LuScB2O6 (R-3), neutral vacant O site, 40-atom cell, from the pure elements by r²SCAN+D3(BJ) (remark: doubtful: it includes the strain energy of another functional's geometry) -> defect formation energy 7.00 eV